We ran LDA on MgZn7S6O2 in P3m1 and found that its alloy formation enthalpy from the P3m1 parent compounds MgZn7O8 and MgZn7S8 is 53.69 meV/atom.